DFT results

With r2SCAN, we obtain for LiRh6Si4 (P-6m2) a bulk resistivity at room temperature of 29 μΩ cm. Calculations on Ti2RhPdGa2 (P-6m2) with r2SCAN yield a bulk resistivity at room temperature of 30 μΩ cm. Calculations on TaMo (C2/m) with PBEsol yield a bulk resistivity at room temperature of 7 μΩ cm. Calculations on ScAg5Si (P4/mmm) (on the lattice of ScPt5Si) with PBEsol yield a bulk resistivity at room temperature of 12 μΩ cm. With PBEsol, we obtain for HfRhPtIn (I-4m2) a bulk resistivity at room temperature of 28 μΩ cm. With PBEsol, we obtain for TiNb2RuN2 (Imm2) a bulk resistivity at room temperature of 64 μΩ cm. With r2SCAN, we obtain for Mo (+1.6% biaxial strain in the (110) plane) a bulk resistivity at room temperature of 6 μΩ cm. Experiment gives unstrained Mo (Im-3m) a resistivity of 5.2 μΩ cm (293 K). Calculations on Ca2In3Sn (Cm) with PBEsol yield a bulk resistivity at room temperature of 46 μΩ cm.